{"formula": "Hg4O2TeS", "sg": "Cm", "xc": "HSE06 hybrid DFT", "remark": "doubtful: it includes the strain energy of another functional's geometry", "mixing energy relative to Hg2OS and Hg2OTe in the Cm structure [meV atom⁻¹]": 9.971}